DFT results

cubic scandia in Ia-3, chromium at the scandium position, Wyckoff 8a site, 6-fold coordinated by O, mean neighbour distance 2.12 Å by DD-RSH-CAM (remark: this method missed its lab check on levels) → E_ZPL (hole capture, initial charge -1) 5.41 eV, Franck–Condon relaxation energy on hole trapping by the -1 charge state 1.75 eV, ⟨ħω⟩ (h⁺ capture, initial q = -1) 60 meV, lower bound to the Huang-Rhys S factor for hole capture at a centre in charge state -1 29.2, crossing-point barrier for nonradiative multiphonon hole capture by the center in charge state -1 1.90 eV, emission peak energy for radiative hole capture in charge state -1 3.65 eV